{"formula": "α-Al2O3", "case": "complex of interstitial oxygen and a lanthanum substitutional on aluminum, charge +2, spin 1, about C1 symmetry, nucleus: Al with 5 O at 1.78 to 2.02 Å, 2.26 Å from the atom with the most spin", "xc": "hybrid DFT (HSE06)", "remark": "the isotropic part lacks core polarization", "isotropic ²⁷Al hyperfine coupling a [MHz]": -10.2, "axial ²⁷Al hyperfine coupling b (A∥ = a + 2b) [MHz]": 0.28}
{"formula": "wurtzite AlN", "case": "complex of an oxygen substitutional on nitrogen and a magnesium substitutional on aluminum, charge +1, spin 1/2, about Cs symmetry, nucleus: Al with 4 N at 1.89 Å, 2.89 Å from the atom with the most spin", "xc": "PBEsol on HSE06 geometries", "remark": "rough, as it's sensitive to the k-mesh; the isotropic part lacks core polarization", "isotropic ²⁷Al hyperfine coupling a [MHz]": 2.25, "axial ²⁷Al hyperfine coupling b (A∥ = a + 2b) [MHz]": 0.27}